Simulation summary

Within r2SCAN, La2TiPt4Sn3 [P-4m2, #115] is found to have a magnetization M of 0.00 Bohr magnetons per atom.
Within r²SCAN+U+rVV10, Mn2I3Cl [C2/m, #12] is found to have a magnetization M of 0.00 Bohr magnetons per atom.
Ga4V2O9 [P-3c1, #165] was studied in r²SCAN+U, where its magnetization M equals 0.00 Bohr magnetons per atom.
Fe2(SO4)3 (ferric sulfate) [P2_1/c, #14] was studied in r²SCAN+U, where its magnetization M equals 0.00 Bohr magnetons per atom.
Within r2SCAN, FeCo6Ge3 [P2_1/m, #11] is found to have a magnetization M of 1.16 Bohr magnetons per atom.
Within r2SCAN, Cr4InGaN2 [P-6m2, #187] is found to have a magnetization M of 0.00 Bohr magnetons per atom.
Na2CuV2O4F6·2H2O [P2_1/c, #14] was studied in r2SCAN, where its magnetization M equals 0.05 Bohr magnetons per atom.
Within r2SCAN, SrCaCu2O4 [Amm2, #38] is found to have a magnetization M of 0.00 Bohr magnetons per atom.
Within r2SCAN, Ba13Ca3 [Amm2, #38] is found to have a magnetization M of 0.04 Bohr magnetons per atom.
V2CrPt9 [P4/mmm, #123] was studied in r2SCAN, where its magnetization M equals 0.46 Bohr magnetons per atom.
Within r²SCAN+rVV10, C16H8O10V2 [I4_122, #98] is found to have a magnetization M of 0.00 Bohr magnetons per atom.
Within r2SCAN, Na3RhTi2S6 [C2/m, #12] is found to have a magnetization M of 0.17 Bohr magnetons per atom.
Within r2SCAN, Ce3PS2 [Immm, #71] is found to have a magnetization M of 0.00 Bohr magnetons per atom.
Within r2SCAN, Cs4KCd3F12 [Im-3m] is found to have a magnetization M of 0.05 Bohr magnetons per atom.
Ba3BiPd2O9 [C2/c, #15] was studied in r2SCAN, where its magnetization M equals 0.00 Bohr magnetons per atom.
Ti2NbPt9 [P4/mmm] was studied in r2SCAN, where its magnetization M equals 0.00 Bohr magnetons per atom.